Ga2Cr6GeCN2 (Cmcm, no. 63), element: Cr; r2SCAN, initial state alone; site-averaged Cr 2p3/2 BE (initial-state approximation) 573.66 eV; site-to-site spread (max − min) of Cr 2p3/2 binding energies in the initial-state approximation 0.37 eV